First-principles data

crystal; theory; remark; transition-state enthalpy at 298 K (relative to the separated reactants, quartet path, step 1 of 2) [kJ/mol]
exchange reaction IrF6(g) + BCl3(g) → IrClF5(g) + BCl2F(g); r2SCAN-D4//ωB97X-D3(BJ); "not checked against measurements; strong spin-orbit coupling is left out"; 85.8